First-principles data

[SCAN] cubic Ba2TiSnO6 [Fm-3m], neutral Ba vacancy defect (Vac_Ba), 30-atom cell: largest atomic spin magnetic moment = 0.141 Bohr magnetons
[DFT-r2SCAN] tetragonal UOSe [P4/nmm], (100)-oriented surface, 5.7 Å film: largest atomic spin magnetic moment = 2.164 Bohr magnetons
[HSE06+SOC] Ba3Se2Po [P-3m1], neutral H interstitial, 24-atom cell (remark: doubtful: differences from other cells or methods may come from unequal k-meshes, smearings or other settings): largest atomic spin magnetic moment = 0.096 Bohr magnetons
[AM05] rhombohedral KNbO3 [R3m], Nb-site Sc (Sc_Nb), 1 in 7: largest atomic spin magnetic moment = 0.118 Bohr magnetons